First-principles data

amorphous SiO₂ surface bearing 4.1 OH per square nanometre, etch step (*O)2SiF2 + HF(g) → (*O)SiF3 + *OH (HF breaking the Si-O back bond, with a neighbouring group of the surface as the proton's relay; once the site has reacted with 1 HF), 1.45 nm² cell, Si site starting with 1.57 and 1.58 Å bonds to F and 1.59 and 1.61 Å bonds to O by ωB97M-V//r2SCAN+rVV10 (remark: r2SCAN+rVV10 missed its lab check on barriers; a lower path may exist; one patch of a glass that a learned potential made; one site of one small amorphous model; the surface is metastable, as it has a lower form) -> activation energy from the adsorbed state 2.11 eV, relative energy of the transition state, with the separated reactants as zero 1.51 eV, reverse activation barrier, E_a,rev 1.93 eV
chlorine-terminated Si(001)-2×1 surface, in-plane strain +3.0% (positive = tensile), reaction H2(g) + Cl* → H* + HCl(g) (exchange with a surface group; the two bonds swap partners) at a surface Si atom, cell cross-section 2.51 nm² parallel to the surface by ωB97M-V//r2SCAN+rVV10 (remark: not checked against measurements) -> activation energy from the adsorbed state 1.96 eV, ΔE‡ measured from the infinitely separated reactants 1.92 eV, E_b,rev referenced to the adsorbed products 1.32 eV
bare TiN(100), reaction TiI4 → TiI3* + I*, 1.16 nm² cell by RPBE//r2SCAN+rVV10 (remark: r2SCAN+rVV10 missed its lab check on barriers) -> activation barrier from the adsorbed state 0.64 eV, transition-state level, with the zero of energy at the separated reactants -1.18 eV
Si0.5Ge0.5(100)-(2×1), with one F on each dimer atom, etch step (*Ge)2(*SiF)GeF + F(g) → (*Ge)2GeF2 + *SiF• (F• breaking the Ge-Si dimer bond, from the Ge side), 1.22 nm² cell by RPBE//r2SCAN+rVV10 (remark: r2SCAN+rVV10 missed its lab check on barriers; a barrierless path may exist; its electronic state is in doubt; one random arrangement of the alloy; semilocal DFT tends to lower or remove radicals' barriers) -> energy barrier from the start of the reaction path 0.37 eV, relative energy of the transition state, with the separated reactants as zero -2.59 eV, reverse activation barrier, E_a,rev 0.25 eV
a-Ta₂O₅ slab with 4.7 surface OH per nm², reaction Mo(CO)6 → Mo(CO)5* + CO, cell footprint 1.27 nm² by rev-vdW-DF2//r2SCAN+rVV10 (remark: r2SCAN+rVV10 missed its lab check on barriers; one patch of a glass that a learned potential made; the slab has a lower form) -> activation barrier from the adsorbed state 1.27 eV, transition-state level, with the zero of energy at the separated reactants 0.66 eV